DFT-r2SCAN gives cubic (B1) AlN with 2.08% cation-site Zn and 2.08% anion-site O substitution (stress-free, one quasi-random Al47ZnN47O cell) (remark: not checked against measurements) a cell length a of 4.045 Å. r²SCAN+rVV10 predicts that the band of the bend of OH bonded to Si (the 2nd highest in wavenumber of 3 such; one mode per cell) at the reacting site after the step O-H* + Mo(NtBu)2(NMe2)2 → O-Mo(NtBu)2(NMe2)* + HNMe2 on α-cristobalite SiO<sub>2</sub>(101) slab bearing 4.9 single silanols (≡Si-OH) per square nanometer of surface (1.6 nm² cell) (remark: such values missed their lab check in r2SCAN+rVV10; the product may have lower forms) has a harmonic frequency of 1011 cm⁻¹ and a harmonic wavenumber after deuteration (H → D) of 777 cm⁻¹. rev-vdW-DF2 predicts that an adlayer of WCp on W(110) (1.78 nm² cell) (remark: not checked against measurements; lies above a mixture of thinner and denser layers in rev-vdW-DF2) has an average formation energy per adsorbate at a coverage of 1.1 nm⁻², relative to bulk W and gas-phase CH<sub>4</sub> and H<sub>2</sub> of 4.46 eV. PBEsol (partly with r²SCAN force constants) + T-matrix and Boltzmann transport predicts that the point defect Li<sub>i</sub> in InP (indium(III) phosphide) (charge +1, no free-carrier scattering, 1e20 defects/cm³) (remark: the same calculation in r2SCAN missed its lab check on dopants that give free carriers; the defect's scattering is probably a little low) has a mean inverse phonon lifetime at 0.5 THz from defect-induced force-constant changes alone of 0.014 ns⁻¹, a mean inverse phonon lifetime at 1 THz from defect-induced force-constant changes alone of 0.43 ns⁻¹, a mean inverse phonon lifetime at 1.5 THz from defect-induced force-constant changes alone of 7.2 ns⁻¹, a mean inverse phonon lifetime at 2 THz from defect-induced force-constant changes alone of 46 ns⁻¹ and a mean inverse phonon lifetime at 3 THz from defect-induced force-constant changes alone of 11 ns⁻¹. DFT-r2SCAN predicts that a H<sub>i</sub>-H<sub>i</sub> pair in cubic diamond (carbon) (charge 0, C3v symmetry, atom: the defect's H with the longer distance to its nearest C, with 2 C as neighbours) has an Einstein frequency along the stiffest axis (all other atoms fixed) of 3694 cm⁻¹, a second-highest vibrational wavenumber from the single-atom partial Hessian (all other atoms frozen) of 1035 cm⁻¹ and a single-atom vibrational frequency in the softest direction with all other atoms frozen of 1028 cm⁻¹. r²SCAN+rVV10 predicts that w-ZnO:Mg with Mg at 50% of cation sites ((0001) film at -2% biaxial strain, one quasi-random Zn24Mg24O48 cell) has a theoretical density of 4.394 g/cm^3, an effective polar phonon frequency normal to the c axis of 476 cm⁻¹ and an ω<sub>eff</sub>,∥ of the polar phonons (∥ c) of 450 cm⁻¹. r²SCAN+rVV10 gives the reaction PH3(g) → PH2* + H* (dissociative adsorption) at two neighbouring top atoms (bare Si and bare Si) on Si(111) surface with all other surface sites capped by H (1.15 nm² cell) a P-Si internuclear distance across the new bond in the optimized product structure of 2.27 Å and a H-Si internuclear distance across the new bond in the optimized product structure of 1.49 Å. r²SCAN+rVV10 gives a bilayer of α-In2Se3-type Ga2S3 (fourfold side up) on α-In2Se3-type Ga2S3 (fourfold side down) sliding from AbBcA BcAaB to AbBcA CaBbC stacking (sites lettered from the bottom, anions in capitals) (remark: not checked against measurements; the shear stress is rough) a peak interlayer shear stress (out of AbBcA BcAaB stacking) of 343 MPa. PBEsol ΔSCF on r²SCAN+rVV10 geometries predicts that a C atom (bonded to 3 H and O) of intact adsorbed MeOH on bare amorphous InGaZnO4 (coverage 0.86 per nm²) (remark: not checked against measurements; one small patch, and a learned potential made the glass) has a C 1s BE shift referenced to C with 3 H and one O as bonded neighbours in methanol vapour of 0.06 eV. r²SCAN + T-matrix and Boltzmann transport predicts that the point defect Ru<sub>Ga</sub> in GaAs (gallium(III) arsenide) (charge +1, no free-carrier scattering) (remark: this method missed its lab check on dopants that give free carriers; the defect's scattering is probably a little low) has a lattice thermal conductivity (LTC) with 1 × 10^17 defects/cm^3 at room temperature of 42.6 W/m-K, a k<sub>L</sub> (300 K, defect conc. 1e18 cm⁻³) of 42.5 W/m-K, a phonon contribution to the thermal conductivity at room temperature with 1 × 10¹⁹ defects per cm³ of 41.6 W/m-K, a κ<sub>ph</sub> (T = 300 K, N<sub>def</sub> = 1 × 10²⁰ cm⁻³) of 35.8 W/m-K and a phononic thermal conductivity at room temperature with 1 × 10²¹ defects per cubic centimetre of 20.4 W/m-K. PBE0-D3(BJ)//ωB97X-D3(BJ) predicts that the gas-phase protolysis Ir(EtCp)(cod) + N2H4 → Ir(NH2NH)(cod) + EtCpH (EtCpH: 1-ethylcyclopentadiene, cod: 1,5-cyclooctadiene) (remark: the same calculation in ωB97M-V missed its lab check on transition metals' reaction enthalpies) has a 298 K reaction enthalpy of 148.2 kJ mol⁻¹. HISS predicts that interstitial O in amorphous Ga-Zn oxide (Ga:Zn = 1:2) (at a site where it rests at charge 0 as a peroxide ion, with O bonded to Ga at 1.95 Å, Zn at 2.07 Å, Zn at 2.25 Å, and O bonded to Zn at 2.07 Å, Zn at 2.09 Å, Fermi level at the conduction band minimum, against ½O2) (remark: a learned potential made the glass; not checked against measurements, and a related check on crystals missed; one site in one model) has a formation energy in charge state 0 of 0.86 eV and a formation energy in charge state -2 of -3.15 eV. DFT-r2SCAN gives an O atom (bonded to 2 In and 2 Zn; to 2 In and 1 Zn without the defect; 2.73 Å from the defect) at interstitial H (charge -1; as H on metal; nearest metals Zn at 1.6 Å, In at 1.9 Å, In at 2.4 Å, In at 3.1 Å and In at 3.2 Å) in amorphous In-Ga-Zn-O (In:Ga:Zn = 4:2:3) (remark: not checked against measurements; a learned potential made the glass; usually not the lowest form at this charge; includes a lasting rearrangement of the glass; without the cell's charged background, about 0.2 eV higher per unit of positive charge; with the core hole its sign may differ) an initial-state contribution to the O 1s binding energy shift from the average over O atoms in the defect-free film of -0.20 eV and an initial-state contribution to the O 1s binding energy shift, referenced to the same atom with no defect present of 0.35 eV. optB88-vdW//rev-vdW-DF2 gives the reaction CH3CH2CH2CH2* → CH3CH2CH2CH* + H* on Ru(10-11) (remark: not checked against measurements) a reaction energy relative to isolated adsorbed species, without coadsorbate interactions of -0.41 eV. HSE06-D3(BJ)//r²SCAN+rVV10 gives the ligand transfer F* + BCl3 → Cl* + BFCl2, which hands Cl to a top Zr atom (originally bonded to 5 F and 3 O) on fluorinated (-111) surface of monoclinic ZrO<sub>2</sub> with 18.0 F atoms per nm² (1.33 nm² cell) (remark: r2SCAN+rVV10 missed its lab check on barriers; a higher saddle may lie on the way; includes a rearrangement after desorption; the starting site has a lower form; the surface is metastable, as it has a lower form) an effective barrier including desorption, defined as the largest rise from any state to a later state of 0.52 eV. r²SCAN+rVV10 predicts that the reaction O-InMe2* + H2O → O-InMe(OH)* + CH4 (co-reactant's ligand exchange; following O-H* + InMe3 → O-InMe2* + CH4; the grafted In is bonded to one O and one OH of the surface) on hydroxylated wurtzite ZnO(0001), with 5.6 bridging OH per nm² (1.08 nm² cell) (remark: the polar slab has an unscreened field) has a transition-state interatomic distance of the H–C bond made in the reaction of 1.34 Å, a transition-state interatomic distance of the In–O bond made in the reaction of 3.38 Å, a transition-state interatomic distance of the O–H bond broken in the reaction of 1.32 Å, a transition-state interatomic distance of the In–C bond broken in the reaction of 2.48 Å and a lower bound on ν<sub>imag</sub> at the transition state of 1097 cm⁻¹. HSE06 on r²SCAN geometries predicts that an O atom (bonded to 2 In and 1 Ga; 3.11 Å from the defect) at interstitial H (charge -1; as a hydroxyl; nearest metals Ga at 2.5 Å, In at 2.6 Å, In at 2.9 Å, Ga at 3.0 Å and In at 3.1 Å) in amorphous In-Ga oxide (In:Ga = 3:1) (remark: such values missed their lab check; a learned potential made the glass; metals trap two of the electrons, and in HSE06 such forms are almost never as stable as charge +1) has a ¹⁷O NMR quadrupolar coupling parameter C_Q of 6.28 MHz. PBEsol on r²SCAN+rVV10 geometries gives a free-standing (001) film of 6 cation layers cut from polar orthorhombic (Pca21) HfO2 (polar axis c, 1×2 cell, with 2 × (OH⁻ added on the positive face and H⁺ added on the negative face), doped with 1 Ba for Hf and 1 O vacancy per 52 Å² cell, dopants in the outermost cation layer at the polarization's positive face) (remark: the same calculation in r2SCAN+rVV10 missed its lab check; the doped film is only metastable with the dopants in the middle; includes a lasting rearrangement of the host with the dopants in the middle) a segregation energy from the film's middle (negative if favorable) of -2.219 eV per Ba. PBE0-D3(BJ)//ωB97X-D3(BJ) predicts that the gas-phase dissociative electron attachment e⁻ + YH(OEt)2 → Y(OEt)2⁻ + H (remark: not checked against measurements) has a minimum energy thermochemically required for the reaction at 0 K of 2.04 eV. transition-state theory on ωB97M-V//PBE0-D3(BJ) gives the gas-phase reaction Ni(Me-amd)2 + H2O → Ni(OH)(Me-amd) + HMe-amd (Me-amd: N,N'-dimethylacetamidinato) (remark: not checked against measurements; the saddle lies below the separated products; unsure, as CCSD(T) disagrees; spin-contaminated; the products need a change of spin; the barrier from the reactants' complex may be much higher) a base-10 logarithm of the per-molecule reaction rate in s⁻¹ at 200 °C and p(co-reactant) = 100 Pa of -0.1, a base-10 logarithm of the per-molecule reaction rate in s⁻¹ at 300 °C and p(co-reactant) = 100 Pa of 0.4 and a base-10 logarithm of the per-molecule reaction rate in s⁻¹ at 400 °C and p(co-reactant) = 100 Pa of 0.8. HISS gives the point defect O<sub>i</sub> in monoclinic hafnia (space group #14) (net spin 1 μB at charge +1 and 0 μB at charge 0) a configuration-coordinate difference ΔQ between the q = +1 and q = 0 equilibrium geometries of 6.31 amu^½ Å and a maximum ionic displacement between the +1 and 0 charge states of 0.87 Å. optB88-vdW//rev-vdW-DF2 predicts that the surface reaction Al(N(CH<sub>3</sub>)<sub>2</sub>)2(Me-amd)(ads) → Al(N(CH<sub>3</sub>)<sub>2</sub>)(Me-amd)(ads) + N(CH<sub>3</sub>)<sub>2</sub>(ads) on Al/Ni-terminated NiAl(110) (Me-amd: N,N'-dimethylacetamidinate) (remark: the same calculation in rev-vdW-DF2 missed its lab check) has a reaction barrier measured from the adsorbed reactant of 0.33 eV and an apparent activation barrier, referenced to the gas-phase reactant of -2.11 eV. harmonic transition-state theory on RPBE//rev-vdW-DF2 predicts that the O-transfer step from adsorbed OCHNCH(O)CO to the Cu(111) surface, OCHNCH(O)CO* → OCHNCHCO* + O* has a log10(k<sub>1</sub>/s⁻¹), forward step, T = 200 °C of 1.1, a log10(k<sub>1</sub>/s⁻¹), forward step, T = 300 °C of 3.1, a log10(k<sub>1</sub>/s⁻¹), forward step, T = 400 °C of 4.5 and a log10 of the reverse rate constant in s⁻¹ at 300 °C, per site at unit coverages of 7.6. rev-vdW-DF2 gives CHOH adsorbed on Ir(111) with an F precoverage of 11.6 nm⁻² (1.03 nm² cell) (remark: this method missed its lab check on clean surfaces) a formation energy referenced to gas-phase CH<sub>4</sub>, H<sub>2</sub>O and H<sub>2</sub> of 0.02 eV and an adsorption energy penalty vs. the clean surface (positive = weaker binding) of -0.91 eV. harmonic transition-state theory on RPBE//rev-vdW-DF2 gives the elementary step SiBr<sub>3</sub>N(CH<sub>3</sub>)<sub>2</sub>* + * → N(CH<sub>3</sub>)<sub>2</sub>* + SiBr<sub>3</sub>* on tetragonal MoSi<sub>2</sub>(112) with Si termination (remark: only an estimate, as no saddle converged) a log10 of the reverse rate constant in s⁻¹ at 300 °C, per site at unit coverages of -7.1 and a log10 of the reaction probability per gas-surface collision at 300 °C of -16.0. transition-state theory on r²SCAN+rVV10 predicts that the reaction [C11H19O2]* + Ru(tmm)(CO)3 → [C11H19O2]Ru(tmm)(CO)2* + CO (Ru(tmm)(CO)3 = tricarbonyl(trimethylenemethane)ruthenium) at a full inhibitor layer of 2,2,6,6-tetramethyl-3,5-heptanedione (enol) (bound by Hthd + NH2* → C11H19O2* + NH3; 1.7 per nm²), less one molecule per cell, on amorphous Si<sub>3</sub>N<sub>4</sub>, surface groups: 4.3 NH<sub>2</sub>/nm² + 4.3 NH/nm² (1.16 nm² cell, gas at 10 Pa) (remark: not checked against measurements; an unconfirmed saddle; its edge-sharing tetrahedra may be unusually reactive; one patch of a glass that a learned potential made; the reference layer relaxed to a lower form; the slab has a lower form; with estimated vibrations) has a log10 of the pre-exponential factor for the reaction from the adsorbed state in s⁻¹ at 250 °C of 13.5 and a log10 k<sub>fwd</sub> (k<sub>fwd</sub> in s⁻¹, adsorbed reactant) at 250 °C of -8.3. ωB97X-D3(BJ) predicts that gaseous AlMe(NHMe)⁺ (singlet, cation of: methyl(methylamido)aluminium) has a Hirshfeld atomic charge of Al of 0.96 e, a methyl ligand Hirshfeld charge q(Me) of 0.04 e and a Hirshfeld charge on the methylamido ligand of 0.01 e. RPBE//rev-vdW-DF2 predicts that CF3C(O)CC(CF3)O adsorbed on Rh(111) (remark: the same calculation in rev-vdW-DF2 missed its lab check) has a formation energy with H<sub>2</sub>O(g), CH<sub>4</sub>(g), HF(g) and H<sub>2</sub>(g) as reference species of 12.09 eV. rev-vdW-DF2 gives BH<sub>2</sub>Br adsorbed on the Mo(321) surface (remark: this method missed its lab check; some starts fell apart, so it may be short-lived) an E<sub>ads</sub> (negative if bound) of -2.95 eV and a formation energy referenced to gas-phase BH<sub>3</sub>, HBr and H<sub>2</sub> of -3.80 eV. optB86b-vdW gives parallel-stacked bilayer MoS<sub>2</sub> along the AbA BcB → AbA CaC sliding path (under a vertical pressure of 1 GPa, sites lettered from the bottom, anions in capitals) (remark: not checked against measurements; sensitive to the choice of valence shells) a sliding activation barrier E<sub>a</sub> of 21.52 meV per unit cell, a sliding barrier per area ΔE/A of 2.487 meV Å⁻² and a critical shear stress for interlayer sliding of 688 MPa. r²SCAN-D4//ωB97X-D3(BJ) predicts that the abstraction ReCl<sub>5</sub>(g) + H(g) → ReCl<sub>4</sub>(g) + HCl(g) (remark: the same calculation in ωB97M-V missed its lab check on transition metals' reaction enthalpies; strong spin-orbit coupling is left out) has a 298 K reaction enthalpy of -147.0 kJ mol⁻¹. LAK + defect scattering theory predicts that interstitial N in Al2Ca (space group Fd-3m) (remark: not checked against measurements) has a dilute-limit defect resistivity per at.% of 16.3 μΩ cm per at.%.